Simulation summary

We ran DFT (PBEsol) on a single N atom adsorbed on Ag(111) (remark: the same calculation in r2SCAN+rVV10 missed its lab check on barriers) and found that its hopping diffusion barrier in the easiest direction is 0.342 eV.
We ran r2SCAN on r2SCAN+rVV10 geometries on a free film of layered hexagonal (P63/mmc) AlN (bare, from bulk and surface energies alone) (remark: the same calculation in r2SCAN+rVV10 missed its lab check; rough under about 2 nm) and found that its thickness below which it is more stable than the wurtzite (P63mc) phase (at that phase's density) is 1.7 nm.
When a 6-atom Ir cluster on the bare IrO2(110) surface (most stable structure located, not reacted with the substrate) is calculated with DFT (PBEsol) (remark: the same calculation in r2SCAN+rVV10 missed its lab check; may include a change of the surface itself; the thin slab distorts), the binding energy per atom against isolated adatoms (positive if bound) is 1.97 eV and the energy to detach one atom as an isolated adatom is 1.66 eV.
We ran LDA on r2SCAN+rVV10 geometries on a (Sc_Ga)₂ complex at the 180° domain wall lying in the (10-10) plane of wurtzite GaN (zigzag IDB* wall, defect with q = 0 at (0.333, 0.667, 0) + (-0.333, 0.333, -0.5) (non-polar parent cell, fractional), A_wall = 99 Å² per defect, flat-wall switching path) (remark: not checked against measurements) and found that its highest overall climb for the wall to pass the defect (easier direction) is 3.716 eV, its highest overall climb for the wall to pass the defect (harder direction) is 3.743 eV and its barrier for the same area of wall without the defect is 3.459 eV.
We ran ωB97M-V//r2SCAN+rVV10 on PCl3 adsorbed on bare monoclinic ZrO2(-111) (coverage 0.75 per nm², reacted: split into PCl2 (on O and Zr) and Cl (on Zr), 1 P-Cl bond opened) (remark: not checked against measurements; other products may be lower) and found that its reactive adsorption energy from the gas (negative if exothermic) is -3.27 eV.
We ran RPBE ΔSCF on r2SCAN+rVV10 geometries on a surface Ru atom (bonded to O and 9 Ru, and to In of the adsorbate; 1.2 Å below the adsorbate-free surface's top heavy atom; one of 3 alike) beside intact adsorbed InCl3 on Ru(0001) with a quarter monolayer of atomic oxygen adsorbed at hcp hollows in a (2×2) arrangement (adsorption density 0.99 nm⁻²) (remark: its lab check passed, but had no case like this; partly dissociated, with a bond stretched by over 18%; at best metastable, as a reacted form is lower) and found that its core-level Ru 3d5/2 binding energy (from the Fermi level, calibrated to one measured line) is 279.99 eV and its core-level Ru 3d5/2 binding-energy shift (relative to the substrate's own line) is 0.00 eV.
When SiH2(NHtBu)2 adsorbed on hydroxylated monoclinic HfO2(-111), with 2.3 terminal OH and 2.3 bridging OH per nm² (adsorbed without dissociation, 0.76/nm²) is calculated with r2SCAN+rVV10, the shortest bond from adsorbate N to surface Hf is 2.27 Å, the shortest bond from adsorbate Si to surface O is 1.73 Å, the largest change in Si-N bond length on adsorption is 0.265 Å, the largest change in C-N bond length on adsorption is 0.040 Å and the largest change in N-H bond length on adsorption is 0.014 Å.
When an In atom (with a share of the trapped electrons; neighbours O at 2.02, 2.11, 2.12 and 2.19 Å; nearest metal Zn at 2.96 Å; 2.21 Å from the defect) at an O vacancy holding one H (charge -1; as H on metal; the missing O was bonded to 3 In and 1 Ga; nearest metals Ga at 1.6 Å, In at 2.2 Å, In at 2.4 Å, In at 2.5 Å and Ga at 3.4 Å) in amorphous In-Ga-Zn oxide (In:Ga:Zn = 2:1:2) is calculated with r2SCAN meta-GGA (remark: not checked against measurements; a learned potential made the glass; the structure isn't a minimum in HSE06; it may ionize in a larger cell; metals trap two of the electrons, and in HSE06 such forms are almost never as stable as charge +1; without the cell's charged background, about 0.2 eV higher per unit of positive charge; with the core hole its sign may differ), the initial-state In 1s binding-energy shift (relative to its element's mean in the defect-free film) is 0.22 eV and the initial-state In 1s binding-energy shift (relative to the same atom without the defect) is 0.14 eV.